DFT results

| Compound | Symmetry | Theory | Volume [Å³ per atom] |
|---|---|---|---|
| Ta2GeTe | Imm2 | PET-OMat-S (machine-learned potential) | 20 |